First-principles data

Task: estimate the PBEsol+DMFT result for TaIr₂Co [Ama2].
Answer: maximum dynamically screened moment of a d shell in the paramagnetic state 0.247 μB, largest equal-time local magnetic moment of any d shell 1.488 μB and m*/m_band 1.301

Task: estimate the PBEsol+DMFT result for Fe₄CoPd₃ [P4/mmm].
Answer: maximum dynamically screened moment of a d shell in the paramagnetic state 2.803 μB and largest equal-time local magnetic moment of any d shell 2.936 μB

Task: estimate the PBEsol+DMFT result for RuAuF₆ [R3̄m].
Answer: maximum dynamically screened moment of a d shell in the paramagnetic state 2.699 μB and largest equal-time local magnetic moment of any d shell 2.899 μB

Task: estimate the PBEsol+DMFT result for Ti₃Co₃IrAl [C222₁].
Answer: maximum dynamically screened moment of a d shell in the paramagnetic state 0.606 μB, largest equal-time local magnetic moment of any d shell 1.591 μB and m*/m_band 1.840